Computed values

RPBE ΔSCF on r2SCAN+rVV10 geometries run on bare (110)-oriented molybdenum surface, surface Mo atom (bonded to H and 10 Mo; level with the adsorbate-free surface's top heavy atom; one of 2 alike) beside reacted MeSH (split into CH3S (on Mo) and H (on Mo)), coverage 0.89 per nm² (remark: its lab check passed, but had no case like this; other products may be lower) finished: Mo 3d5/2 BE (vs. E_F, one-point calibration to experiment) = 227.73 eV, E_B(Mo 3d5/2) − E_B(substrate Mo 3d5/2) = -0.17 eV